Computed values

Crystal & Space group & System & Method & Remark & Result \\
\hline
α-quartz SiO$_{2}$ & - & hafnium-sodium pair ($\mathrm{Hf_{Si}}$–$\mathrm{Na_{i}}$), charge 0, spin 1/2, about C1 symmetry, nucleus: O with 2 Si at 1.62 to 1.63 Å, 3.39 Å from the atom with the most spin & PBEsol on HSE06 geometries & this charge is never the stable one & ¹⁷O Fermi contact term -25.5 MHz; axial component of the ¹⁷O hyperfine tensor, (A∥ − A$_{iso}$)/2 -1.47 MHz; eQV_zz/h at the ¹⁷O nucleus -5.20 MHz; ∫(ρ↑ − ρ↓) dV over the atom's Voronoi cell 0.030 electrons \\
ferroelectric orthorhombic HfO$_{2}$ & - & scandium at the hafnium position ($\mathrm{Sc_{Hf}}$), charge 0, spin 1/2, about C1 symmetry, nucleus: Sc with 7 O at 2.11 to 2.31 Å, part of the defect, 2.16 Å from the atom with the most spin & HSE06 & not checked against measurements; a lower, rearranged state exists; the electron may be partly the host's own & C$_{Q}$(⁴⁵Sc) 9.69 MHz; asymmetry parameter η 0.72 \\
zinc migration along a Σ5 [001](310) symmetric tilt grain boundary of bcc-Mo & - & - & r²SCAN & this method missed its lab check & diffusion barrier of the Zn interstitial or interstitialcy along [001] 1.33 eV; diffusion barrier of the Zn interstitial or interstitialcy along [1$\bar{3}$0] 1.33 eV \\
hexagonal GaN & - & arsenic-scandium pair ($\mathrm{As_{N}}$–$\mathrm{Sc_{Ga}}$), charge +2, spin 1, about Cs symmetry, nucleus: Ga with 3 N at 1.89 to 1.91 Å and 1 As at 2.39 Å, 2.39 Å from the atom with the most spin & DD-PBE0 on HSE06 geometries & - & C$_{Q}$(⁶⁹Ga) 47.5 MHz; ∫(ρ↑ − ρ↓) dV over the atom's Voronoi cell 0.058 electrons \\
initially clean Ge(100)-p(2×2) with buckled dimers after adsorption of 7.8 I atoms per nm² & - & periodic surface cell, 1.28 nm² in area & HSE06//r2SCAN+rVV10 & a rebuilt layer, which a real surface needn't reach; r2SCAN+rVV10 missed its lab check on level shifts & ΔV$_{vac}$ relative to the unmodified surface, referenced to the bulk-like potential in the slab interior 1.02 eV \\
a free-standing (011) film of 8 cation layers cut from polar orthorhombic (Pca21) ZrO2 & - & polar axis c, with 5 H2O taken up on each face per 38 Å² cell & LDA on r2SCAN+rVV10 geometries & the same calculation in r2SCAN+rVV10 missed its lab check; includes the effect of the field from its faces' net charge; the bare film is only metastable & energy of adsorption on the initially bare film, per H$_{2}$O (negative when energetically favoured) -1.471 eV \\
Ir(C$_{2}$H$_{4}$)* dissociation into Ir* and C$_{2}$H$_{4}$* on N-precovered Ir(111) (5.8 N/nm²) & - & slab area 1.03 × 10⁻¹⁴ cm² per cell & rev-vdW-DF2 & this method missed its lab check on clean surfaces' barriers; the surface itself rearranges; the clean surface was searched harder than the layer; only an estimate, as no saddle converged & change in transition-state energy from the clean surface, with both energies relative to the gas 1.44 eV \\
bare 4H-SiC(11-20) & - & surface Si atom (bonded to 3 C, and to N of the adsorbate; level with the adsorbate-free surface's top heavy atom) beside intact adsorbed SiMe3(NMe2), coverage 0.93 per nm² & r2SCAN+rVV10 & at best metastable, as a reacted form is lower & d$_{min}$(Si–C) 1.80 Å; longest Si–C bond length 1.93 Å; Si–N bond length to the adsorbate 1.99 Å \\
PtAl2 & Fm-3m & Sb migration by the vacancy mechanism, on Al's site, paired with a vacancy of Al & PBEsol on r2SCAN geometries & the same calculation in r2SCAN missed its lab check & diffusion activation energy at constant vacancy concentration 0.93 eV \\
rhombohedral ZnInGaO$_{4}$ & R3m, no. 160 & manganese at the indium position ($\mathrm{Mn_{In}}$), ordered structure, charge state +1, 3 unpaired electrons, free-carrier scattering neglected, defect concentration 1 × 10²⁰ cm⁻³ & HSE06 (partly with r2SCAN force constants) + T-matrix and Boltzmann transport & the same calculation in r2SCAN missed its lab check on dopants that give free carriers; the defect's scattering is probably a little low; leaves out scattering by the defect's spin or reorientation; the change in the bonds probably reaches beyond the atoms calculated; the real, disordered material conducts heat much less well & mode-averaged phonon-defect scattering rate at ν = 0.5 THz 0.012 ns⁻¹; mode-averaged phonon-defect scattering rate at ν = 1 THz 0.19 ns⁻¹; mode-averaged phonon-defect scattering rate at ν = 1.5 THz 1.0 ns⁻¹; mode-averaged phonon-defect scattering rate at ν = 2 THz 3.0 ns⁻¹; mode-averaged phonon-defect scattering rate at ν = 3 THz 48 ns⁻¹; mode-averaged phonon-defect scattering rate at ν = 4 THz 56 ns⁻¹ \\
clean Ru(0001) surface & - & band of the skeletal bend at N bonded to two C and Ru (mixed with the skeletal bend at Ru bonded to N and 9 Ru; one mode per cell) at the reacting site after the step SiH3(NiPr2) → SiH3* + NiPr2*, computational cell 1.0 nm² in area & PBEsol & such values missed their lab check in r2SCAN+rVV10; the product may have lower forms & harmonic wavenumber 530 cm^-1 \\
clean W(110) surface & - & C atom (bonded to 3 H and Si; one of 3 alike) of intact adsorbed SiMe3(NEt2), surface concentration Γ = 0.88 nm⁻² & PBEsol ΔSCF on r2SCAN+rVV10 geometries & not checked against measurements & core-level C 1s binding-energy shift (relative to C bonded to 3 H and Si in gaseous SiMe3(NEt2), after adding the adsorbate-free surface's work function) -0.58 eV \\